Calculated properties

We ran DFT (PBEsol) on the (100) surface of Au2CuIn (I4/mmm) (8.3 Å film) and found that its E_surf is 1.00 J/m^2.
When the (11-20) surface of Y3AsS2 (P-3m1) (7.9 Å film) is calculated with HSE12 (remark: doubtful: it includes the strain energy of another functional's geometry), the E_surf is 1.22 J/m^2.
When the (100) surface of Ti2Al5 (C2/m) (5.7 Å film) is calculated with DFT (PBEsol), the E_surf is 1.99 J/m^2.
When the InKS(001) surface (Cmcm) (15.0 Å thick) is calculated with DFT (r2SCAN), the E_surf is 0.21 J/m^2.
We ran DFT (r2SCAN) on the LaKS2(11-20) surface (R-3m) (6.4 Å thick) and found that its E_surf is 0.79 J/m^2.
When the (11-20) surface of Cd2ZnSe3 (P3m1) (4.2 Å film) is calculated with DFT (r2SCAN), the E_surf is 0.29 J/m^2.
When the WCaO4(100) surface (I41/amd) (11.0 Å thick) is calculated with MACE-MPA-0 (machine-learned potential), the E_surf is 0.36 J/m^2.
We ran DFT (r2SCAN) on the In5ZnPd6(010) surface (C2/m) (13.7 Å thick) and found that its E_surf is 0.87 J/m^2.
When the Nb2Ta(001) surface (I4/mmm) (4.9 Å thick) is calculated with HISS+SOC (remark: doubtful: it includes the strain energy of another functional's geometry), the E_surf is 2.50 J/m^2.
We ran SevenNet-0 (machine-learned potential) on the AlNb4C2As(11-20) surface (P-6m2) (4.8 Å thick) and found that its E_surf is 2.03 J/m^2.
When the PtRhRu2(110) surface (P4mm) (7.6 Å thick) is calculated with DFT (PBEsol), the E_surf is 2.97 J/m^2.
When the In2VZr3C2(11-20) surface (P3m1) (8.1 Å thick) is calculated with DFT (r2SCAN), the E_surf is 1.96 J/m^2.
We ran DFT (PBEsol) on the Ga3Pd(100) surface (Cmcm) (8.5 Å thick) and found that its E_surf is 0.99 J/m^2.
We ran DFT (r2SCAN) on the Co4TaTi5(110) surface (P4/mmm) (6.3 Å thick) (remark: doubtful) and found that its E_surf is 2.29 J/m^2.
When the AlAg5(10-10) surface (P-62m) (8.6 Å thick) is calculated with DFT (r2SCAN), the E_surf is 1.08 J/m^2.
We ran HISS on the (110) surface of Co4ZnGa3 (P4/mmm) (6.0 Å film) (remark: doubtful: it includes the strain energy of another functional's geometry) and found that its E_surf is -0.22 J/m^2.
When the AuPd3Cr(110) surface (C2/c) (8.6 Å thick) is calculated with DFT (r2SCAN) (remark: not the ground state), the E_surf is 1.53 J/m^2.
We ran DFT (r2SCAN) on the BaTeO4(001) surface (P21/c) (20.3 Å thick) and found that its E_surf is 0.50 J/m^2.
We ran SCAN+rVV10 on the AcAt3(0001) surface (P63/m) (12.3 Å thick) (remark: doubtful: it includes the strain energy of another functional's geometry) and found that its E_surf is 0.35 J/m^2.
When the Zn2BeSe2Te(11-20) surface (P3m1) (4.0 Å thick) is calculated with DFT (PBEsol), the E_surf is 0.36 J/m^2.
When the (001) surface of TaRh (Pmma) (9.6 Å film) is calculated with DFT (r2SCAN), the E_surf is 2.49 J/m^2.
When the BiMnS2Br(100) surface (C2/m) (12.5 Å thick) is calculated with PET-OMat-S (machine-learned potential) (remark: not the ground state), the E_surf is 0.30 J/m^2.
We ran PET-OMAD-S (machine-learned potential) on the PtRhW(110) surface (I4mm) (3.9 Å thick) and found that its E_surf is 2.76 J/m^2.
We ran hybrid DFT (HSE06) on the GaB2As2Sb(100) surface (Imm2) (3.5 Å thick) (remark: doubtful: it includes the strain energy of another functional's geometry) and found that its E_surf is 0.58 J/m^2.
When the Sn2Ir2Zn(10-11) surface (P-3m1) (12.4 Å thick) is calculated with DFT (LDA) (remark: doubtful: it includes the strain energy of another functional's geometry), the E_surf is 1.32 J/m^2.
We ran WC on the CuLi4NBr2(100) surface (Immm) (5.5 Å thick) (remark: doubtful: it includes the strain energy of another functional's geometry) and found that its E_surf is 0.93 J/m^2.
We ran EAM (force field) on the WTa2(11-20) surface (P-3m1) (9.1 Å thick) and found that its E_surf is 2.19 J/m^2.
When the InLaO3(010) surface (P21/m) (8.2 Å thick) is calculated with rVV10 (remark: doubtful: it includes the strain energy of another functional's geometry), the E_surf is 1.03 J/m^2.
We ran HSE12s on the Re4YSi2(001) surface (P42/mnm) (6.2 Å thick) (remark: doubtful: it includes the strain energy of another functional's geometry) and found that its E_surf is 3.23 J/m^2.
We ran HSE03 on the NaO3(010) surface (Imm2) (16.2 Å thick) (remark: doubtful: it includes the strain energy of another functional's geometry) and found that its E_surf is 0.52 J/m^2.
We ran DFT (LDA) on the NbRb2O3F(100) surface (I4mm) (8.0 Å thick) (remark: doubtful: it includes the strain energy of another functional's geometry) and found that its E_surf is 0.76 J/m^2.
We ran hybrid DFT (HSE06) on the IrCaO3(0001) surface (R-3) (4.8 Å thick) (remark: doubtful: it includes the strain energy of another functional's geometry) and found that its E_surf is 0.80 J/m^2.